Simulation summary

Compound & Space group & System & Functional & Remark & Result \\
\hline
Hf₀.₅Zr₀.₅O₂:Ge (Pca2₁, Ge on 6.25% of cation sites) & - & (001) film, in-plane biaxial strain -2%, a single quasi-random Hf₁₅Zr₁₅Ge₂O₆₄ configuration & PBEsol & not checked against measurements & a-axis lattice constant 5.162 Å; cell parameter b 4.914 Å; unit-cell parameter c 5.110 Å \\
amorphous Ta₂O₅ with 4.7 OH per 100 Å² of surface & - & reaction C4H9S* + H2O → BuSH + OH* at a full inhibitor layer of butanethiol (bound by BuSH + OH* → C4H9S* + H2O; 3.1 per nm²), A = 1.27 nm², P = 10 Pa & transition-state theory on rev-vdW-DF2//r²SCAN+rVV10 & r2SCAN+rVV10 missed its lab check on layers' densities and losses; one patch of a glass that a learned potential made; the slab has a lower form & Arrhenius activation energy of the reaction from the adsorbed state at 250 °C 0.44 eV; log10 of the first-order rate constant for reaction of the adsorbed species, in s⁻¹, at 250 °C 8.7; log10 k_r (reverse reaction, k_r in s⁻¹) at 250 °C 9.0; E_a for desorption of the gaseous product (Arrhenius, 250 °C) 0.62 eV; decadic logarithm of the rate constant for release of the gaseous product from the surface in s⁻¹ at 250 °C 12.3; log10 of the reactive sticking coefficient at 250 °C -1.4 \\
S at the Σ17 (530)[001] symmetric tilt grain boundary in bcc Mo & - & one solute atom per 0.87 nm² & r²SCAN & not checked against measurements & energy change on moving the solute from a substitutional site in bulk Mo to its most stable site on either fracture surface -4.84 eV \\
CF4 adsorbed on bare α-quartz SiO2(0001), closed by siloxane bridges & - & coverage 0.70 per nm², intact & HSE06-D3//r²SCAN+rVV10 & not checked against measurements & E_ads (negative for stable adsorption) -0.16 eV \\
gas-phase reaction NbF5(NH3) → NbF5 + NH3 & - & - & CCSD(T)//PBE0-D3(BJ) & not checked against measurements & bond dissociation enthalpy at 298 K 120.9 kJ mol⁻¹ \\
beta-Ga₂O₃ & - & Cr replacing Ga (Cr(Ga)), Ga site in a shell of 6 O, mean radius 2.00 Å, charge states +1 and 0 with net moments of 2 μB and 3 μB respectively & HISS & such barriers missed their lab check, and real ones can be far lower & classical barrier for electron capture at charge state +1 (configuration-coordinate diagram) 1.71 eV; activation barrier for capture of an electron at charge +1, Marcus model 2.05 eV \\
Ir(111) (clean surface) & - & O atom (bonded to H and C, and to Ir of the surface; donating an H bond to O) of intact adsorbed acetylacetone (enol), coverage = 0.98/nm2 & RPBE ΔSCF on r²SCAN+rVV10 geometries & its lab check passed, but had no case like this & E_B(O 1s) (E_F = 0, calibrated to one experimental line) 532.08 eV \\
4H-SiC & P6₃mc & B replacing C (B(C)), 4H polytype, charge 0, spin 1/2, on the quasi-cubic site of C, about C1 symmetry, nucleus: C with 4 Si at 1.87 to 1.90 Å, 3.15 Å from the atom with the most spin & HSE06 & - & smallest-magnitude principal value of the ¹³C hyperfine tensor -0.21 MHz; ¹³C hyperfine tensor eigenvalue with the second-largest absolute value -0.62 MHz; ¹³C hyperfine principal value A_zz (largest in magnitude) 7.90 MHz; part of the ¹³C hyperfine constant a_iso due to core-electron spin polarization -2.87 MHz \\
gaseous SiF3(OSiH3) & - & name: trifluoro(siloxy)silane & CCSD(T)//ωB97X-D3(BJ) & not checked against measurements; the ion is at best metastable & adiabatic EA -0.63 eV; vertical photodetachment energy of the anion 2.03 eV \\
Si-terminated hexagonal MoSi₂(101̄1) with adsorbed PH₂ & - & - & RPBE//rev-vdW-DF2 & the same calculation in rev-vdW-DF2 missed its lab check; the surface itself rearranges & formation energy ΔE_f with respect to gaseous PH₃ and H₂ -0.92 eV \\
AlTi & P4/mmm & L10 structure & r²SCAN & - & Bader charge of Ti (on the site beside 4 Ti and 8 Al) 0.74 e; Bader charge of Al (on the site beside 4 Al and 8 Ti) -0.74 e \\
amorphous mixed oxide of indium, gallium and zinc in the atomic proportions 3:1:2 & - & O atom (bonded to 1 In, 1 Ga and 2 Zn; 3.76 Å from the defect) at interstitial H (charge -1; as a hydroxyl; nearest metals Zn at 2.3 Å, Zn at 2.5 Å, In at 2.8 Å, In at 2.8 Å and Zn at 2.9 Å) & r²SCAN & such values missed their lab check; a learned potential made the glass; it may ionize in a larger cell; metals trap two of the electrons, and in HSE06 such forms are almost never as stable as charge +1 & ¹⁷O C_Q -3.14 MHz; quadrupole asymmetry parameter η 0.70 \\